Calculated properties

- Mn5Na4O12 in C2, element: O: harmonic phonons in HSE06 (as a correction to r2SCAN's, with PBEsol+U's Born charges) lowest optical phonon at Γ (negative if imaginary) by HSE06 99 cm⁻¹, highest phonon at Γ without the LO shift by HSE06 715 cm⁻¹, lowest phonon among the waves that double the cell (negative if imaginary) by HSE06 34 cm⁻¹, most imaginary phonon (negative, or 0 if there is none) by HSE06 0 cm⁻¹, top of the phonon spectrum by HSE06 736 cm⁻¹, mean phonon frequency by HSE06 392 cm⁻¹